Calculations on In2GaAl3P3N3 (Cm, monoclinic) with PBEsol (remark: doubtful: it includes the strain energy of another functional's geometry) yield a mixing enthalpy with respect to P31m In2GaAl3N6 and P31m In2GaAl3P6 of 82.58 meV/atom.
With LDA, we obtain for the (10-10) surface of wurtzite AlN (P63mc) (16.2 Å film) a surface energy γ of 2.5 J m⁻².
Calculations on a (100)-oriented matlockite-type LaOCl surface (slab thickness = 8.3 Å) with PBE yield a surface energy γ of 0.6 J m⁻².
Calculations on Cu substituting for Ni in half-Heusler NiMnSb (F-43m) (25% Cu) with AM05 yield an electronic DOS in a window of about ±0.4 eV centered on the Fermi energy of 0.325 states/eV per atom, a net spin magnetic moment per cell of 16.96 μ_B and a highest spin moment of any atom of 3.748 μ_B.